## tetragonal AuCsI$_{2}$Cl (I4/mmm)
DD-r2SCANH with spin-orbit coupling results
offset of the lowest direct gap above the band gap computed with DD-r²SCANH: 0.00 eV

## trigonal YPO$_{4}$·H$_{2}$O (P3$_{2}$)
DD-r2SCANH with spin-orbit coupling results
offset of the lowest direct gap above the band gap computed with DD-r²SCANH: 0.01 eV

## LiBeF3 (P21/c)
DD-r2SCANH results
offset of the lowest direct gap above the band gap computed with DD-r²SCANH: 0.00 eV

## Rb2TiSb2S6 (P-1)
DD-r2SCANH with spin-orbit coupling results
offset of the lowest direct gap above the band gap computed with DD-r²SCANH: 0.02 eV

## spinel WNa$_{2}$O$_{4}$
DD-r2SCANH with spin-orbit coupling results
offset of the lowest direct gap above the band gap computed with DD-r²SCANH: 0.00 eV

## orthorhombic NbTlO$_{3}$ (Ima2)
DD-r2SCANH with spin-orbit coupling results
offset of the lowest direct gap above the band gap computed with DD-r²SCANH: 0.80 eV

## monoclinic CdHg$_{4}$O$_{5}$ (C2)
DD-r2SCANH with spin-orbit coupling results
offset of the lowest direct gap above the band gap computed with DD-r²SCANH: 0.06 eV

## CsLi2Cl3 (P-4m2)
DD-r2SCANH with spin-orbit coupling results
offset of the lowest direct gap above the band gap computed with DD-r²SCANH: 0.03 eV

## tetragonal Tl$_{2}$K$_{4}$SCl$_{4}$ (P4/mnc)
DD-r2SCANH with spin-orbit coupling results
offset of the lowest direct gap above the band gap computed with DD-r²SCANH: 0.00 eV

## tetragonal ThNCl (P4/nmm)
DD-r2SCANH with spin-orbit coupling results
offset of the lowest direct gap above the band gap computed with DD-r²SCANH: 0.32 eV

## rhombohedral In$_{2}$MgSe$_{4}$ (R$\bar{3}$m)
DD-r2SCANH with spin-orbit coupling results
offset of the lowest direct gap above the band gap computed with DD-r²SCANH: 0.00 eV

## rhombohedral MgK$_{4}$Te$_{3}$O$_{12}$ (R$\bar{3}$m)
DD-r2SCANH with spin-orbit coupling results
offset of the lowest direct gap above the band gap computed with DD-r²SCANH: 0.34 eV